Compound	Method	Remark	Result
non-crystalline Ge23In6Se71	r2SCAN+rVV10	a learned potential made the glass	average Z*(Ge) 2.40 e; average Z*(In) 2.81 e; average Z*(Se) -1.02 e
non-crystalline Ge35Sb8Se57	r2SCAN+rVV10	a learned potential made the glass	average Z*(Ge) 2.28 e; average Z*(Sb) 2.82 e; average Z*(Se) -1.80 e
non-crystalline Si48Se29Te23	r2SCAN+rVV10	a learned potential made the glass	average Z*(Se) -1.39 e; average Z*(Si) 1.27 e; average Z*(Te) -0.88 e
non-crystalline 39TiO2-37HfO2-24ZrO2 (mol%)	r2SCAN+rVV10	a learned potential made the glass	average Z*(Hf) 5.18 e; average Z*(O) -2.55 e; average Z*(Ti) 4.84 e; average Z*(Zr) 5.35 e
amorphous Zn73Hf19In8 oxide	r2SCAN+rVV10	a learned potential made the glass	average Z*(Hf) 4.83 e; average Z*(In) 3.21 e; average Z*(O) -2.21 e; average Z*(Zn) 2.11 e
non-crystalline 66.7HfO2-11.1Al2O3-22.2ZrO2 (mol%)	r2SCAN+rVV10	a learned potential made the glass	average Z*(Al) 3.05 e; average Z*(Hf) 4.97 e; average Z*(O) -2.43 e; average Z*(Zr) 5.07 e
amorphous Al63Hf16Zr16Si5 oxide	r2SCAN+rVV10	a learned potential made the glass	average Z*(Al) 2.92 e; average Z*(Hf) 4.67 e; average Z*(O) -2.07 e; average Z*(Si) 3.31 e; average Z*(Zr) 4.70 e
amorphous Hf65Ba35 oxynitride with 31% N	r2SCAN+rVV10	a learned potential made the glass	average Z*(Ba) 2.79 e; average Z*(Hf) 4.29 e; average Z*(N) -2.96 e; average Z*(O) -2.47 e
non-crystalline 75.8SiO2-18.6K2O-5.6Na2O (mol%)	r2SCAN+rVV10	a learned potential made the glass	average Z*(K) 1.16 e; average Z*(Na) 1.04 e; average Z*(O) -1.59 e; average Z*(Si) 2.96 e
amorphous Hf57Sc43 oxide	r2SCAN+rVV10	a learned potential made the glass	average Z*(Hf) 4.95 e; average Z*(O) -2.50 e; average Z*(Sc) 3.82 e
amorphous Si66B34 oxynitride with 39% N	r2SCAN+rVV10	a learned potential made the glass; the cells have voids	average Z*(B) 2.09 e; average Z*(N) -2.05 e; average Z*(O) -1.75 e; average Z*(Si) 3.25 e
non-crystalline 64.8HfO2-25.3SiO2-9.9Y2O3 (mol%)	r2SCAN+rVV10	a learned potential made the glass	average Z*(Hf) 4.79 e; average Z*(O) -2.25 e; average Z*(Si) 3.47 e; average Z*(Y) 3.88 e
non-crystalline Si0.78B0.22O1.351N0.359	r2SCAN+rVV10	a learned potential made the glass; the cells have voids	average Z*(B) 2.10 e; average Z*(N) -1.94 e; average Z*(O) -1.68 e; average Z*(Si) 3.20 e
non-crystalline 69.1HfO2-27.8SiO2-3.1Al2O3 (mol%)	r2SCAN+rVV10	a learned potential made the glass	average Z*(Al) 2.99 e; average Z*(Hf) 4.84 e; average Z*(O) -2.22 e; average Z*(Si) 3.49 e
non-crystalline Si0.81La0.1B0.09O0.316N1.059	r2SCAN+rVV10	a learned potential made the glass	average Z*(B) 2.05 e; average Z*(La) 3.97 e; average Z*(N) -2.38 e; average Z*(O) -2.09 e; average Z*(Si) 3.22 e
non-crystalline Ge20Se59Te21	r2SCAN+rVV10	a learned potential made the glass	average Z*(Ge) 2.47 e; average Z*(Se) -1.02 e; average Z*(Te) 0.57 e
non-crystalline 70.1ZrO2-14.9Al2O3-14.9Sc2O3 (mol%)	r2SCAN+rVV10	a learned potential made the glass	average Z*(Al) 3.02 e; average Z*(O) -2.41 e; average Z*(Sc) 3.81 e; average Z*(Zr) 5.01 e
non-crystalline 48.1Al2O3-35.6ZrO2-16.3SiO2 (mol%)	r2SCAN+rVV10	a learned potential made the glass	average Z*(Al) 2.86 e; average Z*(O) -2.00 e; average Z*(Si) 3.28 e; average Z*(Zr) 4.68 e
non-crystalline 66.7Al2O3-33.3ZrO2 (mol%)	r2SCAN+rVV10	a learned potential made the glass	average Z*(Al) 2.86 e; average Z*(O) -2.01 e; average Z*(Zr) 4.58 e
non-crystalline 56ZnO-44SnO2 (mol%)	r2SCAN+rVV10	a learned potential made the glass	average Z*(O) -2.06 e; average Z*(Sn) 3.98 e; average Z*(Zn) 2.17 e
non-crystalline Ge20As30Se50	r2SCAN+rVV10	a learned potential made the glass	average Z*(As) 0.74 e; average Z*(Ge) 2.24 e; average Z*(Se) -1.33 e
amorphous Si57Ba27B16 oxynitride with 55% N	r2SCAN+rVV10	a learned potential made the glass	average Z*(B) 1.77 e; average Z*(Ba) 2.67 e; average Z*(N) -2.25 e; average Z*(O) -1.95 e; average Z*(Si) 3.08 e
amorphous Zr49Hf28Ta23 oxide	r2SCAN+rVV10	a learned potential made the glass	average Z*(Hf) 5.14 e; average Z*(O) -2.54 e; average Z*(Ta) 5.88 e; average Z*(Zr) 5.19 e
non-crystalline Si0.86Mg0.14O1.353N0.338	r2SCAN+rVV10	a learned potential made the glass	average Z*(Mg) 2.03 e; average Z*(N) -2.03 e; average Z*(O) -1.72 e; average Z*(Si) 3.16 e
non-crystalline 79ZrO2-21TiO2 (mol%)	r2SCAN+rVV10	a learned potential made the glass	average Z*(O) -2.59 e; average Z*(Ti) 4.87 e; average Z*(Zr) 5.29 e
non-crystalline 67.1SiO2-22La2O3-11MgO (mol%)	r2SCAN+rVV10	a learned potential made the glass	average Z*(La) 3.96 e; average Z*(Mg) 2.10 e; average Z*(O) -1.94 e; average Z*(Si) 3.20 e
non-crystalline 40.5In2O3-31.9Ga2O3-27.6ZnO (mol%)	r2SCAN+rVV10	a learned potential made the glass	average Z*(Ga) 2.92 e; average Z*(In) 3.25 e; average Z*(O) -2.07 e; average Z*(Zn) 2.12 e
non-crystalline 77Ta2O5-12La2O3-11Al2O3 (mol%)	r2SCAN+rVV10	a learned potential made the glass	average Z*(Al) 3.19 e; average Z*(La) 4.46 e; average Z*(O) -2.37 e; average Z*(Ta) 5.85 e
non-crystalline As30Ge24Te26Se20	r2SCAN+rVV10	a learned potential made the glass	average Z*(As) 0.31 e; average Z*(Ge) 2.11 e; average Z*(Se) -1.70 e; average Z*(Te) -0.98 e
non-crystalline 32.5La2O3-30.5TiO2-21.2ZrO2-15.9HfO2 (mol%)	r2SCAN+rVV10	a learned potential made the glass	average Z*(Hf) 4.88 e; average Z*(La) 4.24 e; average Z*(O) -2.56 e; average Z*(Ti) 4.44 e; average Z*(Zr) 4.97 e
non-crystalline 72SnO2-28SiO2 (mol%)	r2SCAN+rVV10	a learned potential made the glass	average Z*(O) -1.90 e; average Z*(Si) 3.41 e; average Z*(Sn) 3.96 e
non-crystalline B50N50 (ρ = 2.735 g/cm³)	r2SCAN+rVV10	a learned potential made the glass	average Z*(B) 2.21 e; average Z*(N) -2.21 e